{"formula": "Fe2Pt5", "sg": "C2/c", "xc": "r2SCAN meta-GGA", "field gradient Vzz (Fe) [×10²¹ V/m²]": -1.20, "field gradient's asymmetry (Fe)": 0.81}
{"formula": "Ba7BiS5", "sg": "Cmcm, orthorhombic", "xc": "r2SCAN+rVV10", "field gradient Vzz (Bi) [×10²¹ V/m²]": -32.7, "field gradient's asymmetry (Bi)": 0.33, "quadrupole coupling size (Bi) [MHz]": 333, "highest NQR line (Bi) [MHz]": 55.1}